Calculated properties

Within RPBE, the Σ49 (853)[-111] symmetric tilt grain boundary in fcc Cu (remark: the same calculation in r2SCAN missed its lab check) is found to have a grain boundary formation energy of 0.787 J/m².
interstitial H in amorphous In-Ga oxide (In:Ga = 1:5) (180-atom sample no. 5, Fermi level at the conduction band minimum, against ½H2) was studied in hybrid DFT (HSE06) (remark: a learned potential made the glass; not checked against measurements; includes a lasting rearrangement of the glass), where its energy of formation at the most favourable site as a hydroxyl group with two neighbouring trapped electrons (charge -1) equals 0.30 eV.
gaseous HfCp2Me2 (name: bis(cyclopentadienyl)dimethylhafnium) was studied in ωB97M-V//ωB97X-D3(BJ) (remark: not checked against measurements), where its IE_ad equals 7.84 eV.
Within transition-state theory on rev-vdW-DF2//r²SCAN+rVV10, the reaction [C4H9O3P]H* + Hf(NMe2)4 → [C4H9O3P]Hf(NMe2)3* + HNMe2 (Hf(NMe2)4 = tetrakis(dimethylamido)hafnium) at a full inhibitor layer of butylphosphonic acid (bound by BuPO3H2 + OH* → PC4H10O3* + H2O; 4.7 per nm²) on amorphous Ta$_{2}$O$_{5}$ surface bearing 4.7 OH groups per nm² (1.27 nm² cell, gas at 10 Pa) (remark: not checked against measurements; an unconfirmed saddle; one patch of a glass that a learned potential made; the separated products may be too high; the slab has a lower form; with estimated vibrations) is found to have a common logarithm of the net per-site reaction rate in s⁻¹ at 150 °C, competition from other reactions ignored of -13.6, a common logarithm of the net per-site reaction rate in s⁻¹ at 250 °C, competition from other reactions ignored of -11.8 and a common logarithm of the net per-site reaction rate in s⁻¹ at 350 °C, competition from other reactions ignored of -10.5.